DFT results

When FrAgSnCl2F4 (C2) is calculated with HISS, the conduction-band effective mass is 0.55 m_e. When BaSrCa2Zn2N4 (Amm2) is calculated with GGA-PBEsol (remark: doubtful), the conduction-band effective mass is 0.36 m_e.